First-principles data

Within rev-vdW-DF2 on r2SCAN+rVV10 geometries, one HF molecule in vitreous SiO2 (remark: not checked against measurements; a learned potential made the glass; in some cells a lower path may be missing, or one of the path's saddles is unconfirmed, so the barrier may be too low) is found to have a median activation energy of permeability for 5 model cells (peak of the lowest-barrier path across the glass, gas-phase reference) of 0.11 eV and a diffusion energy barrier ΔE_diff (top of the easiest pathway through the glass, with the lowest-energy site as zero), median value for 5 cells of 0.50 eV.